DFT results

r²SCAN run on cubic NiAl (Pm-3m), ruthenium diffusing by the vacancy mechanism, starting from Ru_Al + V_Al, lowest-energy pair with Ru moved to the Ni site (remark: not checked against measurements; a lower, disordered structure isn't counted; an upper bound; activation energies built on it missed their lab check) finished: migration barrier in all three dimensions = 2.44 eV, E_saddle,max (solute hops) − E_min (solute–vacancy pair) = 1.34 eV
r²SCAN run on rhombohedral LaAlO3 (R-3c), C migration by the interstitial mechanism, path: the lowest for long-range travel, charge -2 (remark: not checked against measurements) finished: E_mig = 2.11 eV
PBEsol on r2SCAN geometries run on hexagonal Ti2AlC (P6_3/mmc), nickel diffusing by the vacancy mechanism, Al-site substitutional–vacancy pair, vacancy also on the Al site (remark: not checked against measurements; a lower path may be missing; activation energies built on it missed their lab check) finished: migration energy in the (001) plane = 0.92 eV, E_saddle,max (solute hops) − E_min (solute–vacancy pair) = 0.31 eV
r²SCAN run on diffusion of the pair of substitutional Cl and a vacancy on Ir sites along the Σ3 (111)[1-10] symmetric tilt grain boundary in CsCl-type IrAl (remark: not checked against measurements; a lower path may exist) finished: diffusion barrier along [1-10] = 3.22 eV, diffusion barrier along [11-2] = 3.22 eV, minimum migration barrier over directions, relative to the bulk value = -1.69 eV, migration barrier in the easiest direction minus the bulk's, plus the segregation energy = -4.54 eV
optB86b-vdW on r2SCAN geometries run on cubic HfC (Fm-3m), gold diffusing by the vacancy mechanism, Hf-site substitutional–vacancy pair, vacancy also on the Hf site (remark: not checked against measurements; an upper bound; a lower path may be missing; activation energies built on it missed their lab check) finished: migration barrier in all three dimensions = 4.67 eV, E_saddle,max (solute hops) − E_min (solute–vacancy pair) = 4.64 eV
r²SCAN run on orthorhombic TiSi2 (Cmcm), silver diffusing interstitially, lattice constants a < c < b (remark: not checked against measurements) finished: migration energy in the (010) plane = 1.59 eV, upper limit on the migration energy for diffusion in all three dimensions = 2.50 eV, dissolution energy of Ag at the rate-limiting saddle point (reference: bulk silver) = 6.32 eV
r²SCAN run on diffusion of the pair of substitutional B and a vacancy on Si sites along the (103)[010] symmetric tilt grain boundary in C11b MoSi2 (remark: not checked against measurements) finished: diffusion barrier along [010] = 1.27 eV, diffusion barrier along [-301] = 2.44 eV, minimum migration barrier over directions, relative to the bulk value = 0.66 eV, migration barrier in the easiest direction minus the bulk's, plus the segregation energy = -1.61 eV
PBEsol on r2SCAN geometries run on cubic Ta (Im-3m), gallium diffusing by the vacancy mechanism, Ta-site substitutional–vacancy pair, vacancy also on the Ta site (remark: not checked against measurements) finished: migration barrier in all three dimensions = 0.89 eV, E_saddle,max (solute hops) − E_min (solute–vacancy pair) = 0.61 eV, solute–vacancy binding energy (positive = attractive) = 0.44 eV
r²SCAN run on diffusion of the interstitial H along the coherent interface of C54 TiSi2(001) with O-terminated α-quartz SiO2(0001), SiO2 strained -2.9% and -3.4% to fit a 1:1 ratio of surface cells at 0.1° rotation, in the setting with a shortest and c longest (remark: this method missed its lab check; an idealized interface) finished: diffusion barrier along [110] = 0.76 eV, in-plane diffusion barrier ⊥ [110] = 0.76 eV, minimum migration barrier over directions, relative to the bulk value = 0.37 eV, migration barrier in the easiest direction minus the bulk's, plus the segregation energy = -0.21 eV
RPBE run on diffusion of the interstitial N along the coincidence interface of tetragonal WSi2(110) with N-terminated TiN(111), 4:9 lattice match, 0.2° rotation, strains of 1.2% and 0.4% in TiN (remark: the same calculation in r2SCAN missed its lab check; an idealized interface; some host atoms leave their sites in the lowest form) finished: diffusion barrier along [-111] = 1.62 eV, in-plane diffusion barrier ⊥ [-111] = 2.03 eV, minimum migration barrier over directions, relative to the bulk value = 0.81 eV, migration barrier in the easiest direction minus the bulk's, plus the segregation energy = -2.49 eV
r²SCAN run on anatase TiO2, silver diffusing interstitially, path: the lowest for long-range travel, charge +2 (remark: not checked against measurements) finished: E_mig = 1.00 eV, migration volume (positive if pressure raises the barrier) = 4.5 Å3
r²SCAN run on zircon (ZrSiO4), nickel diffusing interstitially, path: the lowest for long-range travel along one line, charge +2 (remark: not checked against measurements) finished: E_mig = 0.78 eV, migration volume (positive if pressure raises the barrier) = 2.5 Å3
PBEsol on r2SCAN geometries run on cubic TiC (Fm-3m), rhenium diffusing interstitially (remark: not checked against measurements) finished: migration barrier in all three dimensions = 1.22 eV, dissolution energy of Re at the rate-limiting saddle point (reference: bulk rhenium) = 10.32 eV, ΔE (true interstitial − most stable form, on a host atom's site) = 0.14 eV, interstitial migration energy E_m along a path that never takes a substitutional site = 1.55 eV
HSE06 run on alpha-quartz GeO2 (P3121), Al migration by the interstitial mechanism, path: the lowest for long-range travel, charge +1 (remark: not checked against measurements) finished: E_mig = 2.97 eV, migration volume (positive if pressure raises the barrier) = -32.6 Å3, slope of migration energy vs. tensile biaxial strain in the (001) plane = 122 meV/%, minimum strain derivative of the migration barrier over orientations, uniaxial stress along [100] (tensile strain positive) = 16 meV/%, (∂E_m/∂ε)_max over orientations, uniaxial stress along [100], tension positive = 76 meV/%
RPBE on r2SCAN geometries run on cubic ZrN (Fm-3m), rhodium diffusing by the vacancy mechanism, Zr-site substitutional–vacancy pair, vacancy also on the Zr site (remark: not checked against measurements; activation energies built on it missed their lab check) finished: migration barrier in all three dimensions = 2.36 eV, E_saddle,max (solute hops) − E_min (solute–vacancy pair) = 2.36 eV
HSE06 run on periclase (MgO), antimony diffusing interstitially, path: the lowest for long-range travel, charge -1 (remark: not checked against measurements) finished: E_mig = 0.78 eV, migration volume (positive if pressure raises the barrier) = 4.3 Å3, minimum ∂E_m/∂ε_biax over orientations, (001) plane, tensile strain positive = -91 meV/%, rate of change of the diffusion barrier with equibiaxial tensile strain in the (001) plane, highest value over orientations = -46 meV/%, minimum strain derivative of the migration barrier over orientations, uniaxial stress along [110] (tensile strain positive) = -119 meV/%, (∂E_m/∂ε)_max over orientations, uniaxial stress along [110], tension positive = 32 meV/%
PBEsol on r2SCAN geometries run on trigonal W2C (P-31m), niobium diffusing interstitially (remark: not checked against measurements) finished: diffusion barrier along [001] = 1.68 eV, migration barrier in all three dimensions = 1.69 eV, dissolution energy of Nb at the rate-limiting saddle point (reference: bulk niobium) = 7.08 eV, ΔE (true interstitial − most stable form, on a host atom's site) = 0.49 eV, interstitial migration energy E_m along a path that never takes a substitutional site = 1.20 eV
RPBE on r2SCAN geometries run on hexagonal TiB2 (P6/mmm), rhodium diffusing interstitially (remark: not checked against measurements) finished: migration energy in the (001) plane = 0.79 eV, migration barrier in all three dimensions = 2.20 eV, ΔE (true interstitial − most stable form, on a host atom's site) = 0.47 eV, interstitial migration energy E_m along a path that never takes a substitutional site = 0.32 eV
r²SCAN run on hexagonal TaB2 (P6/mmm), chromium diffusing by the vacancy mechanism, Ta-site substitutional–vacancy pair, vacancy also on the Ta site (remark: not checked against measurements; the ideal crystal is unstable in this method; activation energies built on it missed their lab check) finished: migration energy in the (001) plane = 5.49 eV, upper limit on the migration energy for diffusion in all three dimensions = 8.28 eV, E_saddle,max (solute hops) − E_min (solute–vacancy pair) = 2.74 eV
PBEsol run on diffusion of the pair of substitutional Ti and a vacancy on Al sites along the Σ5 (310)[001] symmetric tilt grain boundary in CsCl-type RhAl (remark: not checked against measurements) finished: diffusion barrier along [001] = 1.83 eV, diffusion barrier along [1-30] = 3.81 eV, minimum migration barrier over directions, relative to the bulk value = -1.01 eV, migration barrier in the easiest direction minus the bulk's, plus the segregation energy = -1.82 eV
PBEsol on r2SCAN geometries run on tetragonal Nb4N3 (I4/mmm), bismuth diffusing by the vacancy mechanism, Nb-site substitutional–vacancy pair, vacancy also on the Nb site (remark: not checked against measurements; activation energies built on it missed their lab check) finished: migration energy in the (001) plane = 4.96 eV, upper limit on the migration energy for diffusion in all three dimensions = 5.52 eV, E_saddle,max (solute hops) − E_min (solute–vacancy pair) = 4.31 eV
r²SCAN run on diffusion of the pair of substitutional Mo and a vacancy on Al sites along the coincidence interface of Al3Sc(111) with O-terminated α-quartz SiO2(0001), 3:4 lattice match, 30° rotation, strains of 1.7% and 1.7% in SiO2 (remark: this method missed its lab check; an idealized interface; a lower structure may exist) finished: diffusion barrier along [10-1] = 3.26 eV, diffusion barrier along [-12-1] = 3.26 eV, minimum migration barrier over directions, relative to the bulk value = 1.23 eV, migration barrier in the easiest direction minus the bulk's, plus the segregation energy = -0.90 eV
r²SCAN run on hexagonal Ta2AlC (P6_3/mmc), lithium diffusing by the vacancy mechanism, Al-site substitutional–vacancy pair, vacancy also on the Al site (remark: not checked against measurements; activation energies built on it missed their lab check) finished: migration energy in the (001) plane = 0.85 eV, E_saddle,max (solute hops) − E_min (solute–vacancy pair) = 0.85 eV
PBEsol run on diffusion of the Sc self-interstitial along the Σ3 (112)[1-10] symmetric tilt grain boundary in L12 Al3Sc (remark: not checked against measurements; a path might leave an antisite behind; may depend on the cell's width) finished: diffusion barrier along [11-1] = 3.00 eV